Simulation summary

Crystal  System  Theory  Remark  E_B(Hf 4f7/2) (adsorbate-free surface E_vac = 0, calibrated to one experimental line) [eV]
amorphous HfO2 surface at a coverage of 6.7 OH per nm²  surface Hf atom (bonded to 6 O, and to O of the adsorbate; 3.2 Å below the adsorbate-free surface's top heavy atom) beside intact adsorbed tBuCOOH, coverage 0.84 per nm²  PBEsol ΔSCF on r2SCAN+rVV10 geometries  its lab check passed, but had no case like this; one small patch, and a learned potential made the glass; its calibration, in a metal, may not carry over; at best metastable, as a reacted form is lower; less sure for a transition metal in a compound  20.50
α-cristobalite SiO2 (101) with silanol number α_OH = 4.9 nm⁻² (single silanols)  Hf atom (in Cl2H2HfN; bonded to N and 2 Cl, and to 2 O of the surface) of the adsorbed product of the step O-HfCl3* + NH3 → O-HfCl2(NH2)* + HCl (earlier: HfCl4 binds at O-H and loses Cl as HCl), coverage 0.61 per nm²  r2SCAN ΔSCF on r2SCAN+rVV10 geometries  its lab check passed, but had no case like this; its calibration, in a metal, may not carry over; the product may have lower forms; less sure for a transition metal in a compound  22.98